compound & space group & case & method & remark & result \\
\hline
pseudolyonsite (Cu$_{3}$V$_{2}$O$_{8}$) & - & gallium at the copper position (site 1 of 2), sublattice concentration 1/6 & hybrid DFT (HSE06) & not the ground state & calculated energy gap between occupied and unoccupied states 0.000 eV; M$_{tot}$ per cell 4 μB; maximum spin magnetic moment on a single atom 0.673 μB \\
V$_{2}$MoCr & P4/mmm, No. 123 & - & DFT (PBEsol) & without LO-TO splitting & highest Γ-point phonon frequency 331 cm⁻¹ \\
LiThNSe & R-3m & Pb substituting for Li, 1 in 8 & DFT (r2SCAN) & - & lattice parameter along the a axis 4.093 Å; c 33.20 Å; doped-site bond distance d$_{avg}$, averaged over the 7 nearest neighbours 2.995 Å; ΔV$_{atom}$/V$_{atom}$ 5.015 % \\
CrP & - & (100) film, ca. 9 Å thick, outermost chromium exchanged for vanadium & hybrid DFT (HSE06) & doubtful & electron work function 4.21 eV \\
HfZr2Rh2NiAl3 & Cm & neutral Rh vacancy, 27-atom cell, from the pure elements & DFT (PBEsol) & - & ΔE$_{f}$ 2.69 eV \\
Pt$_{5}$Ag & P4/mmm, No. 123 & (110) face, 9.8-Å-thick slab & MS-PBEl & - & electron work function 5.37 eV \\
ScAgP2Se6 & P-31c & sheet, 4 layers & rVV10 & - & calculated E$_{g}$^dir 1.522 eV \\
PbCd$_{2}$STe$_{2}$ & P3m1, No. 156 & (11$\bar{2}$0) face, 11.7-Å-thick slab & DFT (r2SCAN) & - & VBM depth below vacuum 5.30 eV \\
cubic ZrAl$_{3}$ & - & (111) face, 9.4-Å-thick slab & hybrid DFT (HSE06) & - & electronic density of states near the Fermi level (within about 0.2 eV) 0.261 states/eV per atom \\
Sc$_{3}$Te$_{4}$ & Pbam, No. 55 & neutral native tellurium interstitial, periodic cell with 28 atoms & MS0 & - & electronic density of states near the Fermi level (within about 0.4 eV) 0.238 states/eV per atom \\
Hf$_{3}$SnN$_{2}$ & P6$_{3}$/mmc, No. 194 & neutral tin antisite on the hafnium site (6-fold site), periodic cell with 36 atoms & DFT (r2SCAN) & - & mean outward displacement of first-shell atoms from the defect site 0.161 Å; maximum displacement of a host atom from its unrelaxed position 0.164 Å \\
LiNbWO$_{6}$ & P$\bar{4}$2$_{1}$m, No. 113 & (100) face, 7.0-Å-thick slab & sX-LDA & - & calculated band gap 4.06 eV \\